First-principles data

With OFR2, we obtain for In2Ga2N3As (space group Cm) a density of electronic states g(E) within roughly 0.4 eV on either side of the Fermi level of 0.116 states/eV per atom.
Calculations on rock-salt InSb (space group Fm-3m) with SCAN+rVV10 yield a density of electronic states g(E) within roughly 0.4 eV on either side of the Fermi level of 0.554 states/eV per atom.
With SCAN, we obtain for CrGa4 (space group Im-3m) (remark: doubtful) a density of electronic states g(E) within roughly 0.4 eV on either side of the Fermi level of 0.171 states/eV per atom.
With DFT-PBEsol, we obtain for Sc₅FeSe₆ (space group P3̄1m) (remark: not the ground state) a density of electronic states g(E) within roughly 0.4 eV on either side of the Fermi level of 0.652 states/eV per atom, a spin polarization ratio near the Fermi energy of -26.51 %, a G_VRH of 45.36 GPa, a Young's modulus (Voigt–Reuss–Hill average) of 116.1 GPa, an elastic tensor component C11 of 123.3 GPa and an elastic tensor component C12 of 48.06 GPa.
With DFT-HSE06, we obtain for Ti₈CuAgZn₂ (space group I4/mmm) a density of electronic states g(E) within roughly 0.4 eV on either side of the Fermi level of 0.473 states/eV per atom.
Calculations on Sc4Zr2In2ON (space group I4/mmm) with r2SCAN+rVV10 yield a density of electronic states g(E) within roughly 0.4 eV on either side of the Fermi level of 0.640 states/eV per atom and an E_mix (ref. Sc₂ZrInO and Sc₂ZrInN, both P4/mmm) of -2.482 meV/atom.
With r2SCAN+SOC, we obtain for Rh₁₀SnPb (space group C2/m) a density of electronic states g(E) within roughly 0.4 eV on either side of the Fermi level of 1.182 states/eV per atom.
With HISS+SOC, we obtain for Mo₃SnS₇Te (space group P3m1) (+1% [11̄00] uniaxial strain) a density of electronic states g(E) within roughly 0.4 eV on either side of the Fermi level of 0.057 states/eV per atom.
Calculations on AlB2-type VB2 (space group P6/mmm) with PBEsol+SOC yield a density of electronic states g(E) within roughly 0.4 eV on either side of the Fermi level of 0.403 states/eV per atom.
With DFT-r2SCAN, we obtain for W₂Nb₄C₅Si (space group P3m1) a density of electronic states g(E) within roughly 0.4 eV on either side of the Fermi level of 0.513 states/eV per atom.
Calculations on Pt₂Cu₅Ni (space group I4/mmm) with WC yield a density of electronic states g(E) within roughly 0.4 eV on either side of the Fermi level of 0.884 states/eV per atom.
Calculations on PbSi₇C₂Ge₆ (space group Imm2) (uniaxial strain ∥ [001]: +1.6%, transverse dimensions constant) with BEEF-vdW yield a density of electronic states g(E) within roughly 0.4 eV on either side of the Fermi level of 0.214 states/eV per atom.
With DFT (LDA), we obtain for AlB2-type YB₂ (space group P6/mmm) a density of electronic states g(E) within roughly 0.4 eV on either side of the Fermi level of 0.352 states/eV per atom.
Calculations on Mo3AsP2 (space group R32) with DFT-PBEsol yield a density of electronic states g(E) within roughly 0.4 eV on either side of the Fermi level of 0.427 states/eV per atom, a G_VRH of 131.9 GPa, a Young's modulus (Voigt–Reuss–Hill average) of 331.0 GPa, a maximum zone-centre phonon frequency ω_max of the modelled cell of 385.6 cm⁻¹, an E_mix (ref. MoP and MoAs, both P6̄m2) of 19.02 meV/atom and a Hill-averaged Poisson ratio of 0.255.
With rev-vdW-DF2, we obtain for Ru₂PtAl₃ (space group P2/m) a density of electronic states g(E) within roughly 0.4 eV on either side of the Fermi level of 0.363 states/eV per atom.
With DFT (LDA), we obtain for Sr₂Au₂ZnSi₅ (space group Amm2) a density of electronic states g(E) within roughly 0.4 eV on either side of the Fermi level of 0.326 states/eV per atom.
Calculations on LaCuO₃ (space group R3̄c) with rMGGAC yield a density of electronic states g(E) within roughly 0.4 eV on either side of the Fermi level of 0.243 states/eV per atom.
Calculations on HfSe (space group P6₃/mmc) with DFT (LDA) yield a density of electronic states g(E) within roughly 0.4 eV on either side of the Fermi level of 0.330 states/eV per atom.
With DFT-HSE06, we obtain for NbIr₃ (space group P6₃/mmc) a density of electronic states g(E) within roughly 0.4 eV on either side of the Fermi level of 0.288 states/eV per atom.
With optB86b-vdW, we obtain for Lu₃Bi₂SbO₆ (space group C2/m) (remark: doubtful) a density of electronic states g(E) within roughly 0.4 eV on either side of the Fermi level of 0.182 states/eV per atom.
With PBEsol+SOC, we obtain for CaFe₂Si₂ (space group Fmmm) a density of electronic states g(E) within roughly 0.4 eV on either side of the Fermi level of 0.848 states/eV per atom, a largest single-site spin moment (m_max) of 1.472 Bohr magnetons and a largest absolute orbital contribution to an atom's magnetic moment of 0.044 Bohr magnetons.
Calculations on YLu₃Zn₂In₂ (space group I4mm) with DFT-HSE06 yield a density of electronic states g(E) within roughly 0.4 eV on either side of the Fermi level of 0.477 states/eV per atom, a G_VRH of 37.72 GPa, a Young's modulus (Voigt–Reuss–Hill average) of 94.64 GPa, a maximum zone-centre phonon frequency ω_max of the modelled cell of 172.1 cm⁻¹, an E_mix (ref. Y₂ZnIn and Lu₂ZnIn, both P4/mmm) of -0.077 meV/atom and a Hill-averaged Poisson ratio of 0.254.
With DFT-PBEsol, we obtain for CrAu5 (space group Cmmm) a density of electronic states g(E) within roughly 0.4 eV on either side of the Fermi level of 0.415 states/eV per atom, a G_VRH of 37.24 GPa, a Young's modulus (Voigt–Reuss–Hill average) of 103.9 GPa, a largest single-site spin moment (m_max) of 3.661 Bohr magnetons, a Hill-averaged Poisson ratio of 0.395 and a longitudinal sound velocity v_l (polycrystalline) of 3.520 km/s.
Calculations on Mo₂InGaO₆ (space group Pm) with DFT-r2SCAN yield a density of electronic states g(E) within roughly 0.4 eV on either side of the Fermi level of 0.152 states/eV per atom, a maximum zone-centre phonon frequency ω_max of the modelled cell of 678.3 cm⁻¹ and a largest single-site spin moment (m_max) of 1.323 Bohr magnetons.